DFT results

r2SCAN+rVV10 with HSE06 band edges run on TbAl3Cl12 in P3112, Cl vacancy, site 6c at 0.01 0.18 0.51 (remark: 4f levels left out) finished: transition level above valence band (+1/0) = 3.59 eV, transition level below conduction band (+1/0) = 2.06 eV, transition level above valence band (0/-1) = 3.82 eV, transition level below conduction band (0/-1) = 1.83 eV
r2SCAN+rVV10 with HSE06 band edges run on zinc-blende InP, substitutional strontium impurity at the indium site, in the growth that favours it most finished: formation energy with Fermi level at valence band top (charge +1) = 2.38 eV, formation energy with Fermi level at valence band top (charge 0) = 2.57 eV, formation energy with Fermi level at valence band top (charge -1) = 3.04 eV
r²SCAN run on Hf6CO in P-31c, #163, dilute limit of Cu doping (remark: it replaces O) finished: heat of solution at saturation = 2.36 eV, change of volume = 14.4 Å³ per solute atom
HSE run on orthoferrite YFeO3(001), top layer 2 O, then O, from the bulk band edges finished: electron affinity = 2.85 eV